DFT results

crystal; system; functional; remark; ionization potential (IP) [eV]
In2PBr; 2D sheet, ε_biax = -1.2% in plane; HSE06@PBE; doubtful: the k-points may have missed a band edge, or a crossing of bands; 5.66